Within B3LYP-D4/C-PCM, the second transition state in the aqueous cleavage of the Ta-O bond of TaO(OH)2-OTaO(OH)2 (a cluster model of Ta2O5) by H3PO4 (4 further explicit waters, etchant at 1 mol/L, a path on which the metal first binds the new group; at this point: Ta-O forms) is found to have a Ta-O distance (bond to the leaving group) of 1.929 Å, a magnitude of the imaginary frequency of 69 cm-1, a Ta-O distance (forming bond) of 2.843 Å and an angle between the forming bond and the bond to the leaving group of 82 degrees.
A pair of substitutional tantalum (replacing niobium) and interstitial oxygen atoms in Nb (space group Im-3m, no. 229) (supercell size: 108 sites) was studied in r²SCAN, where its Ta-O distance (in the most stable configuration found) equals 5.07 Å.